Calculated properties

wurtzite AlN, vacancy-scandium pair (V_N–Sc_Al), charge +2, spin 1/2, about Cs symmetry, nucleus: N with 4 Al at 1.82 to 1.91 Å, 4.71 Å from the atom with the most spin, mean of 2 alike
functional: r²SCAN on HSE06 geometries
C_Q(¹⁴N): 0.31 MHz
integrated spin magnetization in the atom's Voronoi volume: 0.026 electrons